First-principles data

LaPtIn3 (No. 107) by HSE06 -> volume 24.9 Å³/atom
Sc5Rh (No. 12) by PET-MAD-S 1.6 (machine-learned potential) -> volume 22.0 Å³/atom